formula  system  theory  remark  result
F in place of O at the 180° domain wall on (010) in polar orthorhombic (Pca21) HfO2  with the tetragonal pattern kept and the polar layers in register, charge +1, defect at (0.25, 0.75, 0.25) of the non-polar parent's cell, 3-fold O site, one defect per 53 Å² of wall, wall moving with oxygen staying in its cation tetrahedron  LDA on r2SCAN+rVV10 geometries  not checked against measurements; uncorrected for its images' field, which can attract the wall; may be far too low, as this method favours a form midway through the step  energy barrier for the DW to step through the point defect, easy direction of motion 0.244 eV; energy barrier for the domain wall to step through the defect in the harder direction 0.245 eV
Mn in place of Al at the 180° domain wall on (11-20) in wurtzite AlN  the armchair inversion boundary, charge -1, one defect per 107 Å² of wall, wall moving held flat  r2SCAN on r2SCAN+rVV10 geometries  not checked against measurements; uncorrected for its images' field, which can attract the wall  energy barrier for the DW to step through the point defect, easy direction of motion 1.954 eV; energy barrier for the domain wall to step through the defect in the harder direction 1.954 eV; highest overall energy barrier for domain-wall motion past the defect in the easier direction 2.153 eV; overall DW propagation barrier across the defect site (harder direction) 2.153 eV
proton attached to N at the 180° (21-30) domain boundary in wurtzite-type AlN  IDB* wall with one kink per 2.5 unit cells, moving by kink propagation, q = +1, wall area per defect 123 Å²  LDA on r2SCAN+rVV10 geometries  not checked against measurements; a lower path may be missing; uncorrected for its images' field, which can attract the wall  energy barrier for the DW to step through the point defect, easy direction of motion 0.925 eV; energy barrier for the domain wall to step through the defect in the harder direction 0.926 eV; highest overall energy barrier for domain-wall motion past the defect in the easier direction 2.023 eV; overall DW propagation barrier across the defect site (harder direction) 2.081 eV
substitutional Cd on the Zn site at the 180° domain wall lying in the (21-30) plane of wurtzite ZnO  IDB* wall with one kink per 2.5 unit cells, moving by kink propagation, q = 0, wall area per defect 89 Å²  PBEsol on r2SCAN+rVV10 geometries  not checked against measurements  energy barrier for the DW to step through the point defect, easy direction of motion 0.421 eV; energy barrier for the domain wall to step through the defect in the harder direction 0.423 eV; highest overall energy barrier for domain-wall motion past the defect in the easier direction 0.556 eV; overall DW propagation barrier across the defect site (harder direction) 0.580 eV; clean-wall barrier for an equal wall area 0.482 eV
substitutional Yb on the Ga site at the 180° domain wall lying in the (21-30) plane of wurtzite GaN  IDB* wall with one kink per 2.5 unit cells, moving by kink propagation, q = 0, wall area per defect 87 Å²  LDA on r2SCAN+rVV10 geometries  not checked against measurements  energy barrier for the DW to step through the point defect, easy direction of motion 0.870 eV; energy barrier for the domain wall to step through the defect in the harder direction 0.881 eV; highest overall energy barrier for domain-wall motion past the defect in the easier direction 1.276 eV; overall DW propagation barrier across the defect site (harder direction) 1.347 eV; clean-wall barrier for an equal wall area 1.146 eV